Vanadium (V, which isn't a vacancy) on Ga's site in β-Ga2O3 (C2/m) (charge 0, spin 1, on the Ga site with 6 O at a mean 2.00 Å, about Cs symmetry, nucleus: V with 6 O at 1.95 to 2.09 Å, part of the defect and with the most spin) was studied in DD-PBE0 on HSE06 geometries (remark: transition-metal guests' couplings missed their lab check; the orbital term is left out, and may be large), where its isotropic ⁵¹V hyperfine coupling constant equals -128 MHz and its axial anisotropy (A<sub>∥</sub> − A<sub>iso</sub>)/2 of the ⁵¹V hyperfine tensor equals 33.0 MHz. Within PBEsol on HSE06 geometries, a vanadium substitutional on In in cubic indium sesquioxide (charge +1, spin 1/2, on the In site with 6 O at a mean 2.19 Å, about C2 symmetry, nucleus: V with 6 O at 1.88 to 2.19 Å, part of the defect and with the most spin) (remark: transition-metal guests' couplings missed their lab check; the orbital term is left out, and may be large) is found to have an isotropic ⁵¹V hyperfine coupling constant of -91.6 MHz and an axial anisotropy (A<sub>∥</sub> − A<sub>iso</sub>)/2 of the ⁵¹V hyperfine tensor of -82.9 MHz.